Q: What does RPBE//rev-vdW-DF2 give for the surface reaction C5H4(C2H5)* + O* → cyclo[C(CHCH3)CHCHCHCH]* + OH* on the (10-11) facet of Ru (remark: not checked against measurements)?
A: The ΔE_r (each adsorbed species calculated separately) is 0.08 eV.

Q: What does optB88-vdW//rev-vdW-DF2 give for the loss of one F atom from adsorbed SiHF3 to the Ir(211) surface, leaving SiHF2* and F* (remark: not checked against measurements)?
A: The ΔE_r (each adsorbed species calculated separately) is -0.01 eV.

Task: estimate the rev-vdW-DF2 result for the loss of one ligand from Mo(acac)2* to give Mo(acac)* + acac* on Mo(110) (acac: acetylacetonate) (remark: this method puts whole depositions too far uphill).
Answer: ΔE_r (each adsorbed species calculated separately) 0.31 eV

Q: What does optB88-vdW//r2SCAN+rVV10 give for the reaction [C2H3O2]* + Ru(EtCp)(NC4H4) → EtCp* + [C2H3O2]Ru(NC4H4) (Ru(EtCp)(NC4H4) = (ethylcyclopentadienyl)(pyrrolyl)ruthenium) at a full inhibitor layer of acetic acid (bound by AcOH + OH* → C2H3O2* + H2O; 3.4 per nm²) on amorphous SiO2 with 4.1 OH per 100 Å² of surface (1.45 nm² supercell) (remark: not checked against measurements; one patch of a glass that a learned potential made; the slab has a lower form)?
A: The E(separated products) − E(separated reactants) is 2.39 eV.

Task: estimate the r2SCAN+rVV10 result for the reaction Ru(EtCp)2 → C14H17Ru* + H* (by C-H scission; Ru(EtCp)2 = bis(ethylcyclopentadienyl)ruthenium) at a full inhibitor layer of ethanol (bound by EtOH → C2H5O* + ½ H2; 4.7 per nm²) on bare Cu(111) (1.48 nm² cell) (remark: not checked against measurements; the inhibitors move aside, over an unknown barrier).
Answer: ΔE_rxn (separated reactants → adsorbed products) 0.25 eV

Task: estimate the rev-vdW-DF2 result for the reaction CH2CH* → CH2* + CH* on Al-terminated θ-CuAl2(001) (remark: not checked against measurements).
Answer: ΔE_r (each adsorbed species calculated separately) -0.34 eV

Q: What does RPBE//rev-vdW-DF2 give for HCOOH(ads) → CHOH(ads) + O(ads) on Rh(111) at a CH2CHCH2 precoverage of 3.0 nm⁻² (surface cell area 1.01 nm²) (remark: not checked against measurements)?
A: The ΔE_r (each adsorbed species calculated separately) is 0.46 eV.

Task: estimate the optB88-vdW//rev-vdW-DF2 result for SiH2OH* dissociation to SiH2* + OH* over the Ru/Si-terminated CsCl-type RuSi(110) slab (remark: not checked against measurements).
Answer: ΔE_r (each adsorbed species calculated separately) 0.76 eV

Task: estimate the rev-vdW-DF2//r2SCAN+rVV10 result for the reaction O-H* + Hf(NMe2)4 → O-Hf(NMe2)3* + HNMe2 (Hf(NMe2)4 = tetrakis(dimethylamido)hafnium) at a full inhibitor layer of butylphosphonic acid (bound by BuPO3H2 + OH* → PC4H10O3* + H2O; 3.3 per nm²), less one molecule per cell, on amorphous HfO2 with 6.7 OH per 100 Å² of surface (1.19 nm² supercell) (remark: not checked against measurements; one patch of a glass that a learned potential made; other bonds change too).
Answer: ΔE_rxn (separated reactants → adsorbed products) -2.33 eV and E(separated products) − E(separated reactants) -2.26 eV

Q: What does r2SCAN+rVV10//rev-vdW-DF2 give for MoO(NH)Cl* → MoOCl* + NH* on the Mo/N-terminated β-Mo2N(001) surface (remark: this method puts whole depositions too far uphill)?
A: The ΔE_r (each adsorbed species calculated separately) is -0.40 eV.

Q: What does RPBE//r2SCAN+rVV10 give for the etch step (*Ge)SiCl3 + *Ge-Cl → *Ge-*Ge + SiCl4(g) (SiCl4 leaving, with a neighbour's Cl; once the site has reacted with 2 Cl2; Ge in place of three of the site's Si neighbours) on Si(100)-(2×1), with one Cl on each dimer atom (1.18 nm² cell) (remark: not checked against measurements; includes the strain of a crowded layer; other bonds change too)?
A: The E_rxn to the adsorbed product state is -2.82 eV.

Task: estimate the rev-vdW-DF2//r2SCAN+rVV10 result for the reaction [C8H17S]* + MoCl5 → Cl* + [C8H17S]MoCl4 at a full inhibitor layer of 1-octanethiol (bound by OctSH + OH* → C8H17S* + H2O; 4.5 per nm²) on amorphous Al2O3 with 7.2 OH per 100 Å² of surface (1.11 nm² supercell) (remark: not checked against measurements; one patch of a glass that a learned potential made; the slab has a lower form).
Answer: ΔE_rxn (separated reactants → adsorbed products) -0.88 eV